Calculations on an interstitial S atom beneath the Pt(111) surface (most stable subsurface site within 2.15 Å of the surface, 2.1 S per nm²) with rev-vdW-DF2 yield a vibrational frequency of S in the fixed host (lowest of three modes) of 341 cm⁻¹, a vibrational frequency of S in the fixed host (middle of three modes) of 344 cm⁻¹ and a vibrational frequency of S in the fixed host (highest of three modes) of 362 cm⁻¹.
Calculations on the transition state for diffusion of S into the N-terminated ε-TaN(10-11) surface (1.2 S atoms/nm², between the most stable surface site and the most stable site 2.15–4.3 Å below the surface) with rev-vdW-DF2 (remark: rough, as the saddle is mainly a motion of other atoms; the saddle leads to a state with a displaced host atom) yield a vibrational frequency of S in the fixed host (lower of two modes across the path) of 437 cm⁻¹ and a vibrational frequency of S in the fixed host (higher of two modes across the path) of 527 cm⁻¹.